DFT-HSE06 run on LaCuAuGe2 [I-4m2], (100) surface, 6.4 Å film finished: calculated band-gap energy = 0.0 eV
HSE06+D3 run on BiSb4Sc3Se6Te6 [#6] finished: calculated band-gap energy = 0.9 eV
HSE12 run on AuHf2Rh2 [#127], (101) slab, t_film = 10.3 Å finished: work function Φ = 3.6 eV
HISS run on Ir8Ru [#139], (110) slab, t_film = 22.9 Å finished: electronic DOS in a window of about ±0.2 eV centered on the Fermi energy = 0.652 states/eV per atom
DFT-PBEsol run on chalcopyrite GeP2Zn [#122], substitutional Ag on the Zn site, on 1 of 10 sublattice sites finished: substitutional energy = 1.4 eV
DFT-HSE06 run on N4NbZr4 [#87] (remark: doubtful: it includes the strain energy of another functional's geometry) finished: ΔEf = -1.6 eV atom⁻¹
DFT (LDA) run on ordered PbSe0.8Te0.2 [#139], (110) slab, t_film = 12.4 Å (remark: doubtful: it includes the strain energy of another functional's geometry) finished: surface energy γ = 0.2 J/m2
DFT-PBEsol run on Au2SrYZn2 [#12] finished: atomic volume = 22 Å³/atom